Calculated properties

| formula | system | theory | remark | defect level (+5/+4) measured from the valence band edge of monoclinic HfO2 [eV] |
|---|---|---|---|---|
| an O vacancy with 2 N in place of 2 O beside it near the interface of monoclinic HfO2(001) on amorphous SiO2 | 0.7 Å into the monoclinic HfO2 from interface 1 | HISS | one site in one model; a metastable level in HSE06; involves a charge at which two N have bonded as N2 or its anion; the defect moves or rebonds away from this site; the same calculation in HSE06 missed its lab check | 2.58 |